Computed values

compound & space group & system & method & remark & result \\
\hline
MgPt3Ga3(0001) slab & R-3 & 11.5 Å film & r2SCAN+SOC & doubtful & density of electronic states g(E) within roughly 0.2 eV on either side of the Fermi level 0.297 states/eV per atom \\
HfTaSi(100) slab & P4/nmm & 7.6 Å film & SCAN+rVV10 & - & work function φ 4.27 eV \\
Ta8Nb2C5 & P-1 & neutral Ta_Nb center, 30-atom cell, from the pure elements & DFT (r2SCAN) & - & defect formation energy -0.16 eV \\
YZrAs & - & (100) thin film, about 8 Å thick (on the ordered crystal's own axes) & PBEsol+SOC & - & work function φ 3.57 eV \\